Simulation summary

crystal  space group  case  method  remark  magnetization M [μB per atom]
MnIrCoSn  F-43m, cubic  -  HSE06 hybrid DFT  -  1.38
Y2FeC2  C2/m, monoclinic  +3% biaxial strain in the (001) plane, other dimensions held  DFT (PBEsol)  -  0.14
Rh3Co4Ni  Pm  -  BEEF-vdW  -  1.15
SrMoF6  C2/m, monoclinic  -  r2SCAN meta-GGA  -  0.25
SmFeGe  P4/nmm, tetragonal  -  N12  -  1.95
α-NiMoO4  C2/m  -  v2-sregTM  -  0.33
ordered MnPt5As0.5P0.5  I4/mmm, tetragonal  spins ferromagnetic  r2SCAN meta-GGA  -  0.68
FeTeBr  R3m  -  HSE06 hybrid DFT  not the ground state  0.33